Task: estimate the HSE06 hybrid DFT result for Cd on Ta's site in ferroelectric LiTaO3 (R3c) (remark: this charge state isn't settled).
Answer: minimum Cd–O interatomic distance in charge state +3 2.11 Å, distance of the Cd atom from the lattice site, charge +3 0.07 Å, minimum Cd–O interatomic distance in charge state +2 2.11 Å, distance of the Cd atom from the lattice site, charge +2 0.07 Å, minimum Cd–O interatomic distance in charge state +1 2.10 Å and distance of the Cd atom from the lattice site, charge +1 0.11 Å